Simulation summary

| Compound | Space group | Case | Theory | Remark | Formation energy E$_f$ [eV] |
|---|---|---|---|---|---|
| TiNbCN | R3m | C$_\text{i}^{0}$ center, 28-atom supercell, elemental reference states | DFT (PBEsol) | - | 4.51 |
| Hf3SSe5 | Cm | neutral Se vacancy (site 1 of 5), 27-atom cell, from the pure elements | PET-OMAD-S+D3(BJ) (machine-learned potential) | - | 3.26 |
| MgZn$_2$O$_3$ | Cm | V$_\text{O}^{0}$ center (site 2 of 6), 36-atom supercell, elemental reference states | DFT (PBEsol) | doubtful: it includes the strain energy of another functional's geometry | 4.78 |
| VMoS2Se2 | P3m1 | neutral V vacancy, 24-atom cell, from the pure elements | PBE+D3(BJ) | - | 4.25 |
| RuNbO$_4$ | Cmmm | V$_\text{Ru}^{0}$ center, 24-atom supercell, elemental reference states | LAK | doubtful: it includes the strain energy of another functional's geometry | 2.39 |
| Mg$_2$H$_2$O$_3$ | P$\bar{3}$m1 | V$_\text{H}^{0}$ center, 28-atom supercell, elemental reference states | r2SCAN meta-GGA | doubtful: it includes the strain energy of another functional's geometry | 2.73 |
| zircon-type HfSiO$_4$ | - | V$_\text{Si}^{0}$ center, 36-atom supercell, elemental reference states | r2SCAN meta-GGA | - | 15.96 |
| WN | P63mc | neutral C interstitial, 36-atom cell, W-rich | PET-MAD-S 1.6 (machine-learned potential) | - | 1.52 |
| LaPd$_2$Ga$_3$ | P6/mmm | Ga$_\text{i}^{0}$ center, 36-atom supercell, elemental reference states | DFT (PBEsol) | - | 1.32 |
| SnSi$_5$ | P3m1 | V$_\text{Si}^{0}$ center (site 2 of 5), Sn-rich limit, 24-atom supercell | DFT (PBEsol) | doubtful | 2.89 |
| InGa$_3$Al$_2$N$_6$ | P3m1 | V$_\text{Ga}^{0}$ center (site 3 of 3), 36-atom supercell, elemental reference states | PW91 | doubtful: it includes the strain energy of another functional's geometry | 6.84 |
| TlGeI$_3$ | Cmcm | V$_\text{Ge}^{0}$ center, 30-atom supercell, elemental reference states | DFT (PBEsol) | doubtful: it includes the strain energy of another functional's geometry | 1.97 |
| Sn3S5Se | P3m1 | neutral Se-on-S antisite (site 1 of 5), 36-atom cell, from the pure elements | PBE+D3(BJ) | - | 0.28 |
| CaAg | Cmcm | neutral Ca vacancy, 24-atom cell, Ca-rich | DFT (PBE) | - | 1.87 |
| CdMg$_2$O$_3$ | I$\bar{4}$m2 | V$_\text{O}^{0}$ center (next to 4 Mg), 30-atom supercell, elemental reference states | SevenNet-0 (machine-learned potential) | - | 5.77 |
| HfZrO4 | I41/a | neutral Hf vacancy, 24-atom cell, from the pure elements | DFT (PBE) | doubtful: it includes the strain energy of another functional's geometry | 16.38 |
| CoSbS | P213 | neutral Co vacancy, 24-atom cell, from the pure elements | DFT (PBEsol) | - | 2.39 |
| Mg$_3$ZnO$_4$ | Pm$\bar{3}$m | V$_\text{Mg}^{0}$ center, 32-atom supercell, elemental reference states | PBE+D3(BJ) | doubtful: it includes the strain energy of another functional's geometry | 7.74 |
| TiCrC$_2$ | R$\bar{3}$m | V$_\text{Cr}^{0}$ center, 28-atom supercell, elemental reference states | PET-OMat-S (machine-learned potential) | - | 4.39 |
| TaNb2N3 | P-6m2 | neutral Nb-on-Ta antisite, 24-atom cell, from the pure elements | DFT (PBE) | doubtful: it includes the strain energy of another functional's geometry | -0.02 |
| GeSiO$_4$ | P2$_1$ | V$_\text{O}^{0}$ center (site 2 of 4), 24-atom supercell, elemental reference states | PBEsol+D3(BJ) | doubtful: it includes the strain energy of another functional's geometry | 3.03 |
| Mg$_3$Zn$_3$Se$_5$O | R3 | V$_\text{Zn}^{0}$ center (site 1 of 3), 24-atom supercell, elemental reference states | DFT (PBEsol) | - | 3.38 |
| RbNiCl3 | P63/mmc | neutral Rb vacancy, 30-atom cell, from the pure elements | r2SCAN meta-GGA | - | 5.12 |
| wurtzite AlN | P63mc | neutral N vacancy, 36-atom cell, N-rich | SevenNet-0+D3(BJ) (machine-learned potential) | - | 6.07 |